Calculated properties

Within PET-MAD-S 1.6 (machine-learned potential), WMoGeSi3 in Cm is found to have a bulk modulus of 187 GPa.
PbSn2SSe2 in P3m1 was studied in LDA, where its bulk modulus equals 61 GPa.
Within r2SCAN, the tantalum vanadium boride Ta2VB6 in R-3m is found to have a bulk modulus of 306 GPa.
the indium gallium aluminum oxide InGaAl2O6 in Cm was studied in MACE-MPA-0 (machine-learned potential) (remark: doubtful: it relaxed to a cell whose proportions differ from the given one's by over 8%), where its bulk modulus equals 148 GPa.
In4P3N in P-43m was studied in r2SCAN, where its bulk modulus equals 80 GPa.
Measurements on Al2O3 (R-3c) find a bulk modulus of 253 GPa (trigonal). Within SevenNet-l3i5 (machine-learned potential), alpha-Al2O3 in R-3c is found to have a bulk modulus of 229 GPa.
Within PBEsol, the cobalt hafnium zirconium silicide Co4HfZrSi4 in P4/mmm is found to have a bulk modulus of 203 GPa.
the indium gallium aluminum oxide InGa2AlO6 in R3 was studied in LDA, where its bulk modulus equals 218 GPa.